DFT results

[r²SCAN] Rh4Ni (I4/m), at p = 5 GPa: cell length a = 5.891 Å, lattice parameter c = 3.719 Å, mass density = 12.10 g/cc, average distance from each atom to its closest neighbor = 2.616 Å, min. Ni–1NN distance = 2.626 Å, longest center-to-vertex distance in the Ni coordination polyhedron = 2.631 Å
[HSE06] Ca2PdPt (Fm-3m): ΔEf = -0.85 eV atom⁻¹
[MACE-MPA-0 (machine-learned potential)] Mn7S3Te4 (Imm2) (remark: not the ground state; without LO-TO splitting): highest optical phonon frequency at Γ = 278 1/cm
[HSE06] LaAgMgAl4 (P4/mmm), at the lattice parameters of LaAgMgIn4: calculated band gap = 0.00 eV
[GW (G0W0@r2SCAN)] ordered Mg0.5Cd0.25Zn0.25O (Pmmm): calculated band gap = 2.69 eV
[MACE-MPA-0 (machine-learned potential)] ScTiFe2Re2 (Imm2): mean atomic volume = 15.4 Å3/atom
[PBEsol] CsSnF2Br (Cm): calculated band gap = 2.91 eV
[rev-vdW-DF2] Pb2Sn2HgS5 (Cm): mean atomic volume = 26.5 Å3/atom
[optB86b-vdW] WAgPtNi (I-4m2): ΔEf = 0.22 eV atom⁻¹
[r²SCAN] ordered GaP0.25As0.75 (I-42m): mean atomic volume = 22.1 Å3/atom
[rVV10] Pb2PtS6 (C2/m): ΔEf = -0.27 eV atom⁻¹
[LDA] CaBiAsO6 (P312): calculated band gap = 1.58 eV
[PBEsol] Pb4CdSnTe6 (P-3m1): mean atomic volume = 31.9 Å3/atom
[PET-OMat-S (machine-learned potential)] Mg2ZnS3 (P-3m1): ΔEf = -1.11 eV atom⁻¹
[r²SCAN] LiHgBiF6 (P3): cell length a = 5.789 Å, lattice parameter c = 3.792 Å, mass density = 8.006 g/cc, average distance from each atom to its closest neighbor = 2.173 Å
[HSE06] K6H4IBr (C2/m): ΘD (elastic) = 206.0 K
[LDA] ordered Hg0.25Cd0.25Zn0.5Se (Pmm2) (remark: doubtful: the gap is so narrow that the bands may be crossed or inverted): calculated minimum direct band gap = 0.103 eV
[rev-vdW-DF2] ordered W0.5Mo0.5S2 (P-6m2), -2% uniaxial strain parallel to [11-20] (remark: without LO-TO splitting): highest optical phonon frequency at Γ = 463 1/cm
[mBEEF] Ta2V3Ni (R-3m): calculated band gap = 0.00 eV
[r²SCAN] Tl2Se5 (I4/m): ΘD (elastic) = 155.7 K
[r²SCAN] B2 strontium oxide: mass density = 5.718 g/cc, average distance from each atom to its closest neighbor = 2.694 Å, cell length a = 3.110 Å, shortest interatomic distance involving Sr = 2.694 Å; vs measured: SrO (rock salt, Fm-3m): density 5.009 g/cm³ (298 K, X-ray density)
[PET-OMat-S (machine-learned potential)] TaPt2Ag (P4/mmm) (remark: without LO-TO splitting): highest optical phonon frequency at Γ = 174 1/cm
[SevenNet-0 (machine-learned potential)] ScCoNiB2 (I-4m2): K0 = 179 GPa
[PBEsol+U] CdZn4S2Te3 (R3m): calculated minimum direct band gap = 0.605 eV